Computed values

At the transition-state theory on r2SCAN+rVV10 (no better than guessing on published processes) level, the initial uptake of bis(ethylcyclopentadienyl)ruthenium after the inhibitor pentanenitrile (100 Pa; a full layer wherever it stays) on pristine Ru(0001) against a methylated amorphous SiO2 model of SiOCH bearing 2.8 Si-CH3 and 1.4 OH groups per nm² (precursor pressure of 10 Pa) (remark: this method missed its lab check on sticking probabilities; first steps on ideal surfaces, not a film's selectivity; one patch of a glass that a learned potential made; the limits are for a further step that takes 1 s or no time; the slab may have a lower form; this approach missed its lab check on selectivity; uptake on Ru(0001) is rough; uptake on SiOCH may be too high) shows a lower limit of log10 of the uptake rate on Ru(0001) over that on SiOCH (150 °C) of 16.0 and a upper limit of log10 of the uptake rate on Ru(0001) over that on SiOCH (150 °C) of 20.0.